{"compound": "HfZr2TiS8", "space_group": "P2", "system": "ultrathin sheet, 2-layer stack", "method": "rev-vdW-DF2", "cleavage energy [J/m2]": 0.35}
{"compound": "YClBr2", "space_group": "C2/m", "system": "ultrathin sheet, 5-layer stack", "method": "PET-OMat-S+D3(BJ) (machine-learned potential)", "cleavage energy [J/m2]": 0.16}
{"compound": "RhMnSe4", "space_group": "P2/m", "system": "ultrathin sheet, 1-layer slab", "method": "r2SCAN+rVV10", "cleavage energy [J/m2]": 0.47}
{"compound": "ZrSe2I2", "space_group": "C2/m", "system": "ultrathin sheet, 3-layer stack", "method": "PET-MAD-S 1.6+D3(BJ) (machine-learned potential)", "cleavage energy [J/m2]": 0.26}
{"compound": "Nb4GeSe8", "space_group": "C2/m", "system": "ultrathin sheet, 2-layer stack", "method": "r2SCAN+rVV10", "cleavage energy [J/m2]": 0.45}
{"compound": "Sr2SeBr2", "space_group": "R-3m", "system": "ultrathin sheet, 3-layer stack", "method": "PET-OMat-S+D3(BJ) (machine-learned potential)", "cleavage energy [J/m2]": 0.19}
{"compound": "In2Sb2Se3Te3", "space_group": "C2/m", "system": "sheet, 1 layer", "method": "r2SCAN+D3(BJ)", "remark": "doubtful: the cells may differ in a second way, such as a distortion that only some of them made, so their differences needn't come from the stated change", "cleavage energy [J/m2]": 0.31}
{"compound": "In2Te3", "space_group": "P1", "system": "ultrathin sheet, 3-layer stack", "method": "rVV10", "cleavage energy [J/m2]": 0.40}
{"compound": "TaCoTe2", "space_group": "P21/c", "system": "sheet, 1 layer", "method": "r2SCAN+D3(BJ)", "cleavage energy [J/m2]": 0.48}
{"compound": "NaH3O2", "space_group": "Pbca", "system": "ultrathin sheet, 2-layer stack", "method": "HSE06+D3", "cleavage energy [J/m2]": 0.42}
{"compound": "VTe4", "space_group": "P4/nbm", "system": "sheet, 2 layers", "method": "r2SCAN+D3(BJ)", "cleavage energy [J/m2]": 0.38}
{"compound": "V2Sn2S5Se3", "space_group": "Cm", "system": "ultrathin sheet, 1-layer slab", "method": "r2SCAN+D3(BJ)", "cleavage energy [J/m2]": 0.34}
{"compound": "HfZrTi2S8", "space_group": "C2/m", "system": "ultrathin sheet, 2-layer stack", "method": "rVV10", "cleavage energy [J/m2]": 0.43}
{"compound": "NaTaBr6", "space_group": "C2/m", "system": "sheet, 2 layers", "method": "HSE06+D3", "cleavage energy [J/m2]": 0.15}
{"compound": "Zr2TaSe6", "space_group": "C2/m", "system": "ultrathin sheet, 2-layer stack", "method": "rVV10", "cleavage energy [J/m2]": 0.40}
{"compound": "PtSSe", "space_group": "Pm", "system": "ultrathin sheet, 1-layer slab", "method": "r2SCAN+D3(BJ)", "cleavage energy [J/m2]": 0.43}
{"compound": "YBr3", "space_group": "R-3", "system": "ultrathin sheet, 4-layer stack", "method": "r2SCAN+D3(BJ)-ATM", "cleavage energy [J/m2]": 0.15}
{"compound": "WV3Se8", "space_group": "Cm", "system": "ultrathin sheet, 1-layer slab", "method": "r2SCAN+D3(BJ)", "cleavage energy [J/m2]": 0.46}
{"compound": "InGeTe", "space_group": "R-3m", "system": "ultrathin sheet, 1-layer slab", "method": "PBEsol+D3(BJ)", "cleavage energy [J/m2]": 0.56}
{"compound": "Mg2Ga2S5", "space_group": "P-3m1", "system": "ultrathin sheet, 2-layer stack", "method": "HSE06+D3", "cleavage energy [J/m2]": 0.22}
{"compound": "CdI2-type CaI2", "system": "ultrathin sheet, 1-layer slab", "method": "rVV10", "cleavage energy [J/m2]": 0.23}
{"compound": "CaGe2P2", "space_group": "R-3m", "system": "sheet, 1 layer", "method": "rVV10", "cleavage energy [J/m2]": 0.68}
{"compound": "ordered Sb2Se0.5Te2.5", "space_group": "P2/m", "system": "ultrathin sheet, 1-layer slab", "method": "MACE-MPA-0+D3(BJ) (machine-learned potential)", "cleavage energy [J/m2]": 0.48}
{"compound": "NbVS5", "space_group": "P21/m", "system": "sheet, 2 layers", "method": "r2SCAN+D3(BJ)", "cleavage energy [J/m2]": 0.47}